| crystal | system | functional | remark | O 1s binding energy shift without final-state effects, relative to the O average in the defect-free film [eV] | O 1s binding energy shift without final-state effects, relative to the same atom in the absence of the defect [eV] |
|---|---|---|---|---|---|
| melt-quenched amorphous InGaZnO$_{4}$ (quench rate 3 K/ps) | O atom (bonded to 1 Ga and 2 Zn; 3.60 Å from the defect) at an O vacancy holding one H (charge -1; as H on metal; the missing O was bonded to 3 Ga; nearest metals Ga at 1.7 Å, Ga at 2.0 Å, Ga at 2.2 Å, Ga at 3.0 Å and Zn at 3.3 Å) | r2SCAN | not checked against measurements; a learned potential made the glass; metals trap two of the electrons, and in HSE06 such forms are almost never as stable as charge +1; without the cell's charged background, about 0.2 eV higher per unit of positive charge; with the core hole its sign may differ | -0.38 | -0.11 |